Computed values

Pd4Au4Ag (space group I4/mmm), (100) surface, 16.9 Å film | HSE | work function: 4.99 eV